DFT results

otherwise bare amorphous HfO<sub>2</sub> slab carrying 0.8 adsorbed HCl per nm², 1.20 nm² cell by r²SCAN+rVV10 (remark: one patch of a glass that a learned potential made) => mean net atomic charge (Bader) of added H with 1 O neighbours 0.61 e, mean H-O bond distance for added H coordinated to 1 O 0.961 angstrom
gas-phase reaction ZnI2 → Zn + I2 by RPBE//PBE0-D3(BJ) (remark: not checked against measurements) => molar reaction enthalpy at 298 K 225.0 kJ/mol
amorphous mixed oxide of indium, gallium and zinc in the atomic proportions 5:1:6, Zn atom (neighbours O at 1.97, 1.97, 1.98 and 2.11 Å; nearest metal Zn at 2.79 Å; 2.51 Å from the defect) at an O vacancy (charge +2; the missing O was bonded to 1 In and 3 Zn; nearest metals Zn at 1.8 Å, Zn at 2.4 Å, Zn at 2.5 Å, Zn at 2.9 Å and In at 3.2 Å) by HSE06 on r²SCAN geometries (remark: such values missed their lab check; a learned potential made the glass) => ⁶⁷Zn NQCC (C_Q) 21.1 MHz, EFG asymmetry parameter η 0.68
(001) face of silicon (2×1 structure, rest of the surface covered with H), band of the symmetric Si-H stretch of SiH3 bonded to Si (one mode per cell) at the reacting site after the step Si2H6(g) → Si2H5* + H* (at the two atoms of one dimer (bare Si and bare Si)), 2.4 nm² cell by r²SCAN+rVV10 (remark: the product may have lower forms) => harmonic vibrational frequency 2198 1/cm, anharmonic wavenumber estimated from a Morse potential 2121 1/cm, ν̃_harm with H replaced by ²H 1565 1/cm
vanadium–thallium neutral-atom pair in isolation, lowest electronic state found by scalar-relativistic r²SCAN => energy of the next electron configuration found above the lowest at 0.4 Å separation 0.58 eV, energy of the next electron configuration found above the lowest at 0.45 Å separation 0.39 eV, energy of the next electron configuration found above the lowest at 0.5 Å separation 0.32 eV, energy of the next electron configuration found above the lowest at 0.8 Å separation 0.45 eV, energy of the next electron configuration found above the lowest at 0.9 Å separation 0.24 eV, energy of the next electron configuration found above the lowest at 1 Å separation 0.01 eV
Cu (space group Fm-3m), Al-Ti pair (Al on Cu's site and Ti on Cu's site), 108-site supercell by r2SCAN meta-GGA (remark: this method missed its lab check on indium's pairs in Cu and Ag) => binding energy (most stable structure identified, positive for attraction and negative for repulsion) 0.046 eV
TiN (titanium nitride), diffusion of N-site S via N vacancies, path: the lowest for long-range travel by DFT (PBEsol) (remark: a rival form or path lies close; not checked against measurements) => lowest eigenvalue of the saddle-point elastic dipole tensor relative to the orientation-averaged ground state (positive for lattice expansion) -12.4 eV, intermediate principal component of the activation elastic dipole, saddle point minus orientation-averaged ground state (positive if it expands the crystal) 0.5 eV, largest eigenvalue of ΔP<sub>ij</sub> = P<sub>ij</sub>(saddle) − ⟨P<sub>ij</sub>(ground state)⟩ averaged over orientations (positive for lattice expansion) 28.1 eV
one Al atom on a free-standing 1H-MoS<sub>2</sub> monolayer with an S tetravacancy, two adjacent sites vacant in both the top and bottom faces by HSE06+rVV10 on r²SCAN+rVV10 geometries (remark: not checked against measurements; leaving the opening costs more) => through-sheet diffusion barrier from the deepest site 1.02 eV